Simulation summary

## dried a-SiO2 slab with a free OH coverage of 1.4 nm⁻² and strained Si exposed at the surface, surface O atom (bonded to 2 Si, and to Ru of the adsorbate; 1.8 Å below the adsorbate-free surface's top heavy atom) beside intact adsorbed RuO4, coverage 0.69 per nm²
HSE06 ΔSCF on r²SCAN+rVV10 geometries results
remark: its lab check passed, but had no case like this; one small patch, and a learned potential made the glass; the surface is metastable, as it has a lower form
core-level O 1s binding energy (from the vacuum level of the adsorbate-free surface, calibrated to one measured line): 537.49 eV
core-level O 1s binding-energy shift (relative to the substrate's own line): -0.67 eV